DFT results

| Compound | Space group | Case | Method | Remark | Result |
|---|---|---|---|---|---|
| zinc telluride | - | Bi_Te | hybrid DFT (HSE06) | not checked against measurements | luminescence band width at 300 K for capture of an electron by the defect with charge 0 0.30 eV |
| F/Si(100)-(2×1) (1 ML, one F per dimer atom) | - | surface Si atom (bonded to F and 2 Si, and to O of the adsorbate; 1.4 Å below the adsorbate-free surface's top heavy atom; one of 3 alike) beside reacted RuO4 (split into O2Ru (on Si) and 2 × O (on Si)), coverage 0.85 per nm² | PBEsol ΔSCF on r²SCAN+rVV10 geometries | its lab check passed, but had no case like this; other products may be lower | BE(Si 2p3/2) relative to E_vac of the surface prior to adsorption (single-line experimental calibration) 107.34 eV; binding energy offset of the silicon 2p3/2 photoemission peak from the substrate's own peak 1.70 eV |
| amorphous Ga-Zn mixed oxide with a molar Ga-to-Zn ratio of 1:1 | - | Ga atom (bonded to 4 O; to 5 O without the defect; 2.10 Å from the defect) at an O vacancy holding one H (charge +1; as H on metal; the missing O was bonded to 1 Ga and 3 Zn; nearest metals Zn at 2.0 Å, Zn at 2.0 Å, Ga at 2.1 Å, Zn at 2.1 Å and Ga at 3.2 Å) | DFT (r2SCAN) | such values missed their lab check; a learned potential made the glass | ⁷¹Ga QCC (C_Q) -20.5 MHz; asymmetry parameter η of the electric field gradient tensor 0.65 |
| A-type lanthanum oxide | - | nearest-neighbor H_i–H_i pair, charge 0, C2h symmetry | DFT (r2SCAN) | - | H–H bond length at the defect 0.746 Å; total magnetic moment (spin contribution) 0 Bohr magnetons |
| reaction Ru(dmpd)2* → Ru(CH3C(CH)CHC(CH2)CH3)(dmpd)* + H* on Ru(0001) precovered with 0.6 dmpd per nm² | - | 1.59 nm² cell, dmpd: 2,4-dimethylpentadienyl | harmonic transition-state theory on optB88-vdW//rev-vdW-DF2 | the same calculation in rev-vdW-DF2 missed its lab check on clean surfaces' barriers; any barrier to entering the layer is left out; may be too fast, as any rise to the separated fragments isn't counted | log10 of the probability of reaction per impinging gas molecule at 300 °C, provided the layer does not block it 0.0 |
| the transition state of the gas-phase protolysis Ni(dmap)2 + N2H4 → Ni(NH2NH)(dmap) + Hdmap | - | singlet path; Hdmap: 1-dimethylamino-2-propanol, dmap: 1-dimethylamino-2-propoxide | ωB97X-D3(BJ) | spin-contaminated | abs(ν_imag) 729 cm⁻¹; q_Hirshfeld (first reactant fragment) 0.04 e |
| N• centre with two Si back-bonds near the interface of nitrided SiO2 on Si0.75Ge0.25(110) with its in-plane lattice matched to Si | - | 0.3 Å into the amorphous SiO2 from interface 2, total charge -1, reaction: N-H + H in a bond of the channel → bare N + H2 | DFT (r2SCAN) | one path at one site in one model; the bonds that change differ from those named; only H's modes are counted; not checked against measurements | zero-point energy correction to the forward activation energy, with hydrogen -0.144 eV; ZPE(TS) − ZPE(initial state), D isotope -0.102 eV; zero-point energy correction to the reverse barrier for hydrogen -0.004 eV; ZPE correction to the reverse activation energy (D) -0.003 eV; zero-point energy contribution to ΔE of reaction, with hydrogen -0.140 eV; ΔE_ZPE (reaction, D) -0.099 eV |
| alpha-quartz silica | P3221, trigonal | nearest-neighbor Sn_Si–Sn_Si pair, charge -1, spin 1/2, about C1 symmetry, nucleus: Sn with 4 O at 1.94 to 2.03 Å, part of the defect, 2.03 Å from the atom with the most spin | PBEsol on HSE06 geometries | a lower, rearranged state exists | net spin within the atom's Voronoi cell 0.217 electrons |
| short-circuited V(001)/PbZr0.5Ti0.5O3(001)/V(001) capacitor with a tetragonal P4mm film | - | 16 cation planes thick, ending in (Zr,Ti)O2 below and PbO above, ordered alloy, bcc V strained to fit the film, single domain, polarized away from the top interface | PBEsol on r²SCAN+rVV10 geometries | not checked against measurements; the electrode is strained by up to 5.3%; an interface reacted; carriers spilled into the film in r2SCAN+rVV10, so barriers and fields reflect a pinned band edge, not the interface | out-of-plane electric field E_film (negative if opposed to the polarization P) -4.3 MV/cm |
| monoclinic zirconia | - | Mg_Zr, net spin 1 μB at charge +1 and 0 μB at charge 0 | hybrid DFT (HSE06) | the same atoms are lower as another defect | mass-weighted displacement ΔQ between charge states +1 and 0 2.34 amu^½ Å; maximum ionic displacement between the +1 and 0 charge states 0.19 Å |
| reaction CO* → C* + O* on Si-terminated TaSi2(10-12) precovered with 5.9 O per nm² | - | 1.53 nm² cell | RPBE//rev-vdW-DF2 | the barrier may be too high, as the path starts above the reactants' lowest state; the surface itself rearranges; any barrier to entering the layer is left out | energy of the activated complex relative to the reactant in the gas phase 0.48 eV |
| amorphous Ga-Zn mixed oxide with a molar Ga-to-Zn ratio of 5:1 | - | Ga atom (bonded to 5 O at 1.85 to 2.01 Å), defect-free, quenched sample 8 | DFT (r2SCAN) | such values missed their lab check; a learned potential made the glass | ⁷¹Ga QCC (C_Q) 6.6 MHz; asymmetry parameter η of the electric field gradient tensor 0.21 |